Computed values

| Compound | Symmetry | System | Method | Remark | Result | experiment |
|---|---|---|---|---|---|---|
| AuGaTe2 | No. 72 | - | HSE06+D3(BJ) | - | calculated band gap 0.4 eV | - |
| Nb2MoSe6 | No. 12 | free-standing 2D crystal, 2 layers | LDA | - | D(E) averaged from about 0.2 eV below to about 0.2 eV above EF 0.302 states/eV per atom | - |
| Hf6C5 | No. 166 | neutral vacancy on the Hf sublattice (V_Hf) (site 1 of 3), 33-atom cell | r²SCAN+SOC | - | D(E) averaged from about 0.4 eV below to about 0.4 eV above EF 0.320 states/eV per atom | - |
| Zr2Mo2C3 | No. 160 | (11-20) slab, 4.7 Å film | PBEsol | - | D(E) averaged from about 0.2 eV below to about 0.2 eV above EF 0.578 states/eV per atom | - |
| Y2HfN3 | No. 164 | (10-10) slab, 8.6 Å film | BEEF-vdW | - | electron work function 3.6 eV | - |
| SrNiCu2 | R-3m | (11-20) surface, 4.1 Å film | r2SCAN | - | surface energy σ 1.2 J m⁻² | - |
| Fe2Pt3Al | No. 65 | - | PBEsol | - | D(E) averaged from about 0.4 eV below to about 0.4 eV above EF 0.701 states/eV per atom; spin polarization near the Fermi level -53.05 %; arithmetic mean of the Voigt and Reuss shear moduli 93.84 GPa; Young's modulus (Voigt–Reuss–Hill average) 246.7 GPa; maximum site-projected spin moment 2.986 Bohr magnetons; Poisson's ratio (Voigt–Reuss–Hill average) 0.315 | - |
| CoCr2Se4 | No. 12 | (0 0 1) slab, 10.9 Å film | HISS | doubtful: the cells may differ in a second way, such as a distortion that only some of them made, so their differences needn't come from the stated change | net magnetic moment μ 1.0 μ_B/atom | - |
| Sb2STe2 | No. 166 | As on the Sb site (As_Sb), 1 in 14 | r²SCAN+D3(BJ) | - | calculated largest gap near EF 0.316 eV; calculated energy of the lowest unoccupied state relative to the highest occupied state 0.316 eV | - |
| PbSnPo2 | No. 166 | - | r2SCAN | - | atomic volume 36 Å³/atom | - |
| ordered ZrCuGe0.5Si0.5Sb | No. 115 | neutral Zr antisite on the Ge site (Zr_Ge), 32-atom cell, from the pure elements | HSE06 | doubtful: it includes the strain energy of another functional's geometry | energy of formation 2.3 eV | - |
| sodium peroxide | No. 194 | (11-20) slab, 3.7 Å film | PBEsol | - | surface energy σ 0.6 J m⁻² | - |
| stannite Cu2HgSiTe4 | I-42m | In substituting for Cu, 1 in 8 | r2SCAN | - | lattice parameter along the a axis 6.314 Å; cell length c 11.68 Å; average bond length at the dopant site (4 nearest neighbors) 2.876 Å; ΔV/V (per-atom volumes) 3.919 % | - |
| L21 Co2FeSi | - | In on the Fe site (In_Fe), 1 in 8 | r2SCAN | - | D(E) averaged from about 0.4 eV below to about 0.4 eV above EF 0.219 states/eV per atom; total spin magnetic moment of the cell 42.99 Bohr magnetons; maximum site-projected spin moment 3.113 Bohr magnetons | - |
| anatase (titanium dioxide) | - | (1 0 1) slab, 3.5 Å film | HSE06 | - | surface energy σ 0.5 J m⁻² | TiO2 (anatase, I41/amd): mean surface energy = 0.74 J/m² (anhydrous surface) |
| Ca3MgIn12 | P4/mmm | - | optPBE-vdW | doubtful | D(E) averaged from about 0.4 eV below to about 0.4 eV above EF 0.497 states/eV per atom | - |
| 1T-titanium diselenide | - | Mn on the Ti site (Mn_Ti), 1 in 9 | HSE03 | - | total spin magnetic moment of the cell 3.68 Bohr magnetons; maximum site-projected spin moment 3.798 Bohr magnetons | - |
| barium sulfide | No. 166 | neutral vacancy on the Ba sublattice (V_Ba), under +0.8% of biaxial strain in the (111) plane, 32-atom cell | PBEsol | doubtful | total spin magnetic moment of the cell 0.249 Bohr magnetons; maximum site-projected spin moment 0.035 Bohr magnetons | - |
| BaIrPdIn2 | P4/nmm | neutral Ir interstitial, 30-atom cell | r2SCAN | - | D(E) averaged from about 0.4 eV below to about 0.4 eV above EF 0.506 states/eV per atom | - |
| chalcopyrite CuBS2 | - | Ni on the B site (Ni_B), 1 in 10 | LDA | doubtful: the moment doesn't fit the electron count, so bands are partly filled on this k-mesh | total spin magnetic moment of the cell 2.52 Bohr magnetons; maximum site-projected spin moment 1.002 Bohr magnetons | - |
| LaCu2Al3 | No. 191 | Pd on the Cu site (Pd_Cu), 1 in 18 | r2SCAN | - | D(E) averaged from about 0.4 eV below to about 0.4 eV above EF 0.295 states/eV per atom | - |
| La2Pd3AuAs4 | No. 21 | - | MS0 | - | D(E) averaged from about 0.4 eV below to about 0.4 eV above EF 0.338 states/eV per atom | - |
| ScNi2Ge3 | Fmmm | Co substituting for Ni (5-fold site), 1 in 8 | PBEsol | doubtful: it relaxed to a cell whose proportions differ from the given one's by over 8% | ΔE_sub 0.2 eV | - |
| LaAg2Al2 | I4/mmm | - | r²SCAN-L | - | D(E) averaged from about 0.4 eV below to about 0.4 eV above EF 0.620 states/eV per atom | - |